{"compound": "Sr6MgAg", "system": "(100) film, about 9 Å thick ({110} on the underlying tetragonal axes), with Zn for the outermost Mg", "method": "HSE06", "computed band gap [eV]": 0.00}
{"compound": "rock-salt YS", "space_group": "Fm-3m", "system": "(001) surface, 8.2 Å film", "method": "mBEEF", "remark": "doubtful", "work function [eV]": 2.25}
{"compound": "Ir5Ta3", "space_group": "Cmmm", "system": "neutral V_{Ta} defect (next to 10 Ir and 2 Ta), cell size N_atoms = 32", "method": "HISS", "density of states within about 0.4 eV of the Fermi level [states/eV per atom]": 0.363}
{"compound": "Ti3ZrN", "space_group": "Pm-3m", "system": "neutral Zr_{Ti} defect, cell size N_atoms = 40", "method": "PBEsol", "density of states within about 0.4 eV of the Fermi level [states/eV per atom]": 0.930}
{"compound": "PuOF", "space_group": "P4/nmm", "method": "PBEsol+U+SOC", "largest spin moment on one atom [μB]": 4.720, "largest orbital moment on one atom, in size [μB]": 3.400}
{"compound": "Hf2S", "space_group": "P-3m1", "system": "(11-20) surface, 5.1 Å film", "method": "PBEsol", "density of states within about 0.2 eV of the Fermi level [states/eV per atom]": 0.948}
{"compound": "InScO3", "space_group": "R3", "system": "P_{O} defect (site 2 of 2), 1 of 24 replaced", "method": "r2SCAN", "net spin moment of the cell [μB]": 1, "largest spin moment on one atom [μB]": 0.439}
{"compound": "W3TaSe5Te3", "space_group": "Pm", "system": "neutral Ta_{W} defect (next to 3 Se and 3 Te), cell size N_atoms = 24", "method": "r2SCAN+rVV10", "density of states within about 0.4 eV of the Fermi level [states/eV per atom]": 0.346}
{"compound": "Ga2BN3(1 0 0)", "space_group": "Imm2", "system": "8.8 Å slab", "method": "HSE12s", "remark": "doubtful: it includes the strain energy of another functional's geometry", "surface energy [J/m2]": 1.49}
{"compound": "PdNiY2Si", "space_group": "Cm", "method": "PBEsol", "density of states within about 0.4 eV of the Fermi level [states/eV per atom]": 0.675, "energy of mixing from Y2Ni2Si and Y2Pd2Si in the Immm structure [meV/atom]": 1.595}
{"compound": "Cu3CaGe4O12", "space_group": "Im-3", "method": "PBEsol+U", "net magnetic moment [μB/atom]": 0.15}
{"compound": "Pt5MgP", "space_group": "P4/mmm", "system": "Ag_{Mg} defect, 1 of 4 replaced", "method": "SCAN", "remark": "doubtful: it includes the strain energy of another functional's geometry", "substitution energy [eV]": 3.54}